Computed values

1. TiPt₂Al₄ [R-3m, rhombohedral]: PBEsol net magnetic moment μ 0.1 Bohr magnetons per atom
2. LiZrIrSn [P-43m, cubic]: r2SCAN ΔE_f -0.6 eV atom⁻¹